Calculated properties

Nb2S3Se (Pm) by PBE (remark: doubtful) → mean density of states in a window of roughly ±0.4 eV centred on E<sub>F</sub> 0.671 states/eV per atom
VTa<sub>5</sub>N<sub>6</sub> (P-6, #174), +1% [1-100] uniaxial strain by rSCAN → mean density of states in a window of roughly ±0.4 eV centred on E<sub>F</sub> 0.157 states/eV per atom
W<sub>2</sub>LiO<sub>4</sub> (Fd-3m, #227), 9 GPa by PBE → mean density of states in a window of roughly ±0.4 eV centred on E<sub>F</sub> 0.370 states/eV per atom
Tl<sub>5</sub>Th<sub>3</sub> (Cmcm, #63), -0.5% isotropic strain within the (001) plane by PBEsol → mean density of states in a window of roughly ±0.4 eV centred on E<sub>F</sub> 0.615 states/eV per atom, elastic strain energy 0.641 meV atom⁻¹, average in-plane stress (tensile positive) -0.710 GPa
Mo<sub>2</sub>WTaSi<sub>8</sub> (Cmm2, #35), 3 GPa by r2SCAN+rVV10 → mean density of states in a window of roughly ±0.4 eV centred on E<sub>F</sub> 0.220 states/eV per atom
PbSi<sub>5</sub>Ge<sub>4</sub>C<sub>2</sub> (Cm, #8), +1% isotropic strain within the (001) plane by PBEsol → mean density of states in a window of roughly ±0.4 eV centred on E<sub>F</sub> 0.133 states/eV per atom, elastic strain energy 2.149 meV atom⁻¹, average in-plane stress (tensile positive) 1.886 GPa
Zr<sub>4</sub>CuLiS<sub>8</sub> (F-43m, #216) by PBEsol (remark: doubtful) → mean density of states in a window of roughly ±0.4 eV centred on E<sub>F</sub> 0.366 states/eV per atom
Hf6CoNi3Si6 (Cm) by PBEsol → mean density of states in a window of roughly ±0.4 eV centred on E<sub>F</sub> 0.531 states/eV per atom
VLaLiAs<sub>2</sub> (Pmmm, #47), spin polarisation off by PBEsol → mean density of states in a window of roughly ±0.4 eV centred on E<sub>F</sub> 0.906 states/eV per atom, total energy referenced to the ferromagnetically initialised calculation 207.3 meV per V atom
PdBi (Cmc2<sub>1</sub>, #36), +1.6% isotropic strain within the (100) plane by PBEsol → mean density of states in a window of roughly ±0.4 eV centred on E<sub>F</sub> 0.454 states/eV per atom, elastic strain energy 2.454 meV atom⁻¹, average in-plane stress (tensile positive) 1.184 GPa
Mo<sub>3</sub>Ti<sub>2</sub>NbN<sub>6</sub> (P3m1, #156), 2.5 GPa by PBEsol → mean density of states in a window of roughly ±0.4 eV centred on E<sub>F</sub> 0.515 states/eV per atom
WMo3Si8 (C2/m) by r2SCAN → mean density of states in a window of roughly ±0.4 eV centred on E<sub>F</sub> 0.095 states/eV per atom
pyrite-type PdS2 (Pa-3) by LDA → mean density of states in a window of roughly ±0.4 eV centred on E<sub>F</sub> 0.549 states/eV per atom
RuIr2NbO8 (Cmm2) by r2SCAN → mean density of states in a window of roughly ±0.4 eV centred on E<sub>F</sub> 0.318 states/eV per atom, DOS spin polarization near E<sub>F</sub> 2.64 %, highest spin magnetic moment among all atomic sites 0.773 Bohr magnetons
Al<sub>10</sub>Cu<sub>4</sub>Ru (R-3m, #166), +2.4% biaxial (0001) strain at constant perpendicular cell length by PBEsol → mean density of states in a window of roughly ±0.4 eV centred on E<sub>F</sub> 0.353 states/eV per atom, elastic strain energy 12.97 meV atom⁻¹, average in-plane stress (tensile positive) 5.298 GPa
ordered Ta<sub>0.25</sub>Nb<sub>0.75</sub>Co<sub>2</sub> (P-4m2, #115) by r2SCAN → mean density of states in a window of roughly ±0.4 eV centred on E<sub>F</sub> 1.329 states/eV per atom
In<sub>6</sub>AgNi<sub>5</sub> (Pmmm, #47), +1.5% shear deformation between [100] and [010] by PBE → mean density of states in a window of roughly ±0.4 eV centred on E<sub>F</sub> 0.530 states/eV per atom, elastic strain energy 0.400 meV atom⁻¹, shear stress τ 0.504 GPa
MoCr<sub>2</sub>O<sub>9</sub> (P4/mmm, #123) by revPBE (remark: doubtful) → mean density of states in a window of roughly ±0.4 eV centred on E<sub>F</sub> 0.429 states/eV per atom, DOS spin polarization near E<sub>F</sub> -25.76 %
VPb<sub>3</sub>N<sub>3</sub> (Cmcm, #63) by WC → mean density of states in a window of roughly ±0.4 eV centred on E<sub>F</sub> 0.320 states/eV per atom
Ni<sub>3</sub>Co<sub>2</sub>Si<sub>10</sub> (Immm, #71), +2.25% shear deformation between [100] and [001] by MS2 → mean density of states in a window of roughly ±0.4 eV centred on E<sub>F</sub> 0.167 states/eV per atom
cementite-type Pd<sub>3</sub>P by AM05 → mean density of states in a window of roughly ±0.4 eV centred on E<sub>F</sub> 0.383 states/eV per atom
PdCo<sub>2</sub>RuSi<sub>8</sub> (P4/mmm, #123) by SCAN → mean density of states in a window of roughly ±0.4 eV centred on E<sub>F</sub> 0.265 states/eV per atom
WNbTa<sub>2</sub>O<sub>8</sub> (C2/m, #12), C2/m ordering by PBEsol → mean density of states in a window of roughly ±0.4 eV centred on E<sub>F</sub> 0.453 states/eV per atom
ordered Hf<sub>0.25</sub>Zr<sub>0.25</sub>Ti<sub>0.5</sub>Si<sub>2</sub> (Amm2, #38), -2% isotropic strain within the (001) plane by PBEsol → mean density of states in a window of roughly ±0.4 eV centred on E<sub>F</sub> 0.255 states/eV per atom, elastic strain energy 12.88 meV atom⁻¹, average in-plane stress (tensile positive) -6.925 GPa
AlGa<sub>2</sub>B<sub>3</sub>N<sub>6</sub> (P3m1, #156) by PBE → mean density of states in a window of roughly ±0.4 eV centred on E<sub>F</sub> 0.258 states/eV per atom
MoV<sub>3</sub>Ti<sub>2</sub>N<sub>6</sub> (P3m1, #156) by PBEsol → mean density of states in a window of roughly ±0.4 eV centred on E<sub>F</sub> 0.689 states/eV per atom
Co<sub>7</sub>Mo<sub>3</sub>W<sub>3</sub> (R3m, #160) by LDA → mean density of states in a window of roughly ±0.4 eV centred on E<sub>F</sub> 1.122 states/eV per atom, DOS spin polarization near E<sub>F</sub> -4.38 %, highest spin magnetic moment among all atomic sites 0.864 Bohr magnetons
Sn<sub>3</sub>La<sub>5</sub> (P6<sub>3</sub>/mcm, #193), +2% isotropic strain within the (10-10) plane by PBEsol → mean density of states in a window of roughly ±0.4 eV centred on E<sub>F</sub> 1.118 states/eV per atom, elastic strain energy 6.053 meV atom⁻¹, average in-plane stress (tensile positive) 1.566 GPa
In<sub>9</sub>Ni<sub>2</sub>K (P6/mmm, #191), +2% biaxial (11-20) strain at constant perpendicular cell length by PBE → mean density of states in a window of roughly ±0.4 eV centred on E<sub>F</sub> 0.351 states/eV per atom
BiVC2 (P3m1) by LDA → mean density of states in a window of roughly ±0.4 eV centred on E<sub>F</sub> 0.432 states/eV per atom
ordered TiS<sub>0.5</sub>Se<sub>0.75</sub>Te<sub>0.75</sub> (P3m1, #156), lattice parameters set to Mo<sub>4</sub>S<sub>2</sub>Se<sub>3</sub>Te<sub>3</sub> values by r2SCAN+rVV10+SOC → mean density of states in a window of roughly ±0.4 eV centred on E<sub>F</sub> 0.653 states/eV per atom
NbMo3S7Se (P3m1), +0.5% biaxial strain in the (0001) plane by GFN1-xTB (tight binding) (remark: doubtful: it relaxed to a cell whose proportions differ from the given one's by over 8%) → mean density of states in a window of roughly ±0.4 eV centred on E<sub>F</sub> 0.260 states/eV per atom, elastic strain energy 0.540 meV atom⁻¹, average in-plane stress (tensile positive) 0.856 GPa